{"compound": "hafnon (HfO4Si)", "system": "vanadium-for-Si substitution", "method": "hybrid DFT (HSE06)", "remark": "less sure for a partly filled d or f shell; the host's gap may be too narrow; this method missed its lab check", "charge-state transition level (+/0) referenced to the VBM [eV]": 3.22, "charge-state transition level (+/0) under the CBM [eV]": 4.02, "charge-state transition level (0/-) referenced to the VBM [eV]": 4.25, "charge-state transition level (0/-) under the CBM [eV]": 2.99, "charge-state transition level (-/2-) referenced to the VBM [eV]": 6.58, "charge-state transition level (-/2-) under the CBM [eV]": 0.66}
{"compound": "luzonite Ga3AlAs4", "space_group": "P-43m", "system": "Bi on Ga's site, an ordered alloy", "method": "G0W0@r2SCAN + r2SCAN relaxation energies", "remark": "spin-orbit coupling matters here, and is left out; a charge may not be stable; not converged with the cell's size; not checked against measurements", "charge-state transition level (2+/+) referenced to the VBM [eV]": 0.42}
{"compound": "zinc blende GaP", "system": "Sb-for-Ga substitution, N↑ − N↓ equivalent to 0 μB at q = 0 and 1 μB at q = -1", "method": "hybrid DFT (HSE06)", "charge-state transition level (0/-) referenced to the VBM [eV]": 2.15, "charge-state transition level (0/-) under the CBM [eV]": 0.11}
{"compound": "tetragonal PbTiO3", "space_group": "P4mm", "system": "K on Ti's site", "method": "r2SCAN with HSE06 band edges", "remark": "the host's gap is unsure; the carriers probably lie mostly on the host's atoms", "charge-state transition level (-/3-) referenced to the VBM [eV]": 0.48, "charge-state transition level (-/3-) under the CBM [eV]": 2.58}
{"compound": "monoclinic O2Zr", "space_group": "P21/c", "system": "C-for-O substitution, O site type: 4 × Zr at mean 2.21 Å, spin polarization 0 μB at q = 0 and 1 μB at q = -1, metastable minimum used for q = 0", "method": "DD-r2SCAN", "remark": "one charge is never the lowest (negative U)", "charge-state transition level (0/-) referenced to the VBM [eV]": 2.63, "charge-state transition level (0/-) under the CBM [eV]": 3.38}
{"compound": "MgAl2O4 spinel", "space_group": "Fd-3m", "system": "Ru on Mg's site", "method": "r2SCAN with HSE06 band edges", "remark": "less sure for a partly filled d or f shell; the host's gap may be too narrow", "charge-state transition level (2+/+) referenced to the VBM [eV]": 2.43, "charge-state transition level (2+/+) under the CBM [eV]": 4.75, "charge-state transition level (+/0) referenced to the VBM [eV]": 3.62, "charge-state transition level (+/0) under the CBM [eV]": 3.57, "charge-state transition level (0/-) referenced to the VBM [eV]": 5.51, "charge-state transition level (0/-) under the CBM [eV]": 1.67}
{"compound": "monoclinic O3W", "space_group": "P21/c", "system": "As-for-O substitution, site 4e (2 × W, mean bond length 1.91 Å)", "method": "DD-RSH-CAM", "remark": "a lower state may be missing; an unsure finite-size correction; this method missed its lab check", "charge-state transition level (7+/5+) referenced to the VBM [eV]": 2.10, "charge-state transition level (7+/5+) under the CBM [eV]": 1.76}
{"compound": "cubic TeZn", "space_group": "F-43m", "system": "Sb-for-Zn substitution, N↑ − N↓ equivalent to 1 μB at q = +2 and 0 μB at q = +1", "method": "DD-r2SCAN", "charge-state transition level (2+/+) referenced to the VBM [eV]": 0.19, "charge-state transition level (2+/+) under the CBM [eV]": 2.30}